DFT results

Crystal; Space group; Theory; Result
Zr4NiRu intermetallic; I422; r²SCAN; "4d-projected local density of states at the Fermi level per eV per zirconium atom 1.37; 3d-projected local density of states at the Fermi level per eV per nickel atom 0.63; 4d-projected local density of states at the Fermi level per eV per ruthenium atom 0.70"
rhodium bismuth hydride (Rh3BiH); Pm-3m; r²SCAN; "4d-projected local density of states at the Fermi level per eV per rhodium atom 0.98; 6s-projected local density of states at the Fermi level per eV per bismuth atom 0.018; 6p-projected local density of states at the Fermi level per eV per bismuth atom 0.034; 1s-projected local density of states at the Fermi level per eV per hydrogen atom 0.001"
Y6Sb5S; C2/m; r2SCAN+rVV10; "4d-projected local density of states at the Fermi level per eV per yttrium atom 0.30; 5s-projected local density of states at the Fermi level per eV per antimony atom 0.001; 5p-projected local density of states at the Fermi level per eV per antimony atom 0.064; 3p-projected local density of states at the Fermi level per eV per sulfur atom 0.031"
Mg5Ga2 intermetallic; Ibam; r²SCAN; "4s-projected local density of states at the Fermi level per eV per gallium atom 0.041; 4p-projected local density of states at the Fermi level per eV per gallium atom 0.68"